Computed values

With r²SCAN, we obtain for Si2OSe3 in P-4n2, #118 a magnetic moment of 0.0 Bohr magnetons per atom. Calculations on Ti2SnN in Pmmn, #59 with r²SCAN yield a magnetic moment of 0.0 Bohr magnetons per atom. With r²SCAN, we obtain for LiZr2Ge2PS in P4/nmm, #129 a magnetic moment of 0.0 Bohr magnetons per atom. With r²SCAN, we obtain for Sr4PbTaN3 in P21, #4 a magnetic moment of 0.0 Bohr magnetons per atom. With r²SCAN, we obtain for NaLa2Y11N13 in P4/mmm a magnetic moment of 0.0 Bohr magnetons per atom. Calculations on Mg2SbN3 in C2/m, #12 with r²SCAN yield a magnetic moment of 0.0 Bohr magnetons per atom. Calculations on Nd5Er9Pt6 in Cm, #8 with r²SCAN (remark: 4f moments left out) yield a magnetic moment of 0.2 Bohr magnetons per atom. With r2SCAN+rVV10, we obtain for CsK5Mg6F18 in P4/mmm, #123 a magnetic moment of 0.0 Bohr magnetons per atom.